Computed values

formula  case  theory  remark  result
β-Si3N4(0001) termination carrying 6.0 NH2 + 6.0 NH per nm²  N atom (in a molecule with no bond to the surface; bonded to C and Ta) of intact adsorbed Ta(NtBu)(NEt2)3, coverage 0.67 per nm²  PBEsol ΔSCF on r2SCAN+rVV10 geometries  its lab check passed, but had no case like this  core-level N 1s binding energy (from the vacuum level of the adsorbate-free surface, calibrated to one measured line) 401.06 eV; core-level N 1s binding-energy shift (relative to the substrate's own line) 0.51 eV
hydroxyl-terminated monoclinic HfO2 (-111) (terminal OH: 2.3 nm⁻², bridging OH: 2.3 nm⁻², H2O: 2.3 nm⁻²)  N atom (in C4H12NSi; bonded to 2 C and Si, and to Hf of the surface) of the adsorbed product of the step O-H* + SiH2(NEt2)2 → O-SiH2(NEt2)* + HNEt2, coverage 0.76 per nm²  PBEsol ΔSCF on r2SCAN+rVV10 geometries  its lab check passed, but had no case like this; the product may have lower forms  core-level N 1s binding energy (from the vacuum level of the adsorbate-free surface, calibrated to one measured line) 403.63 eV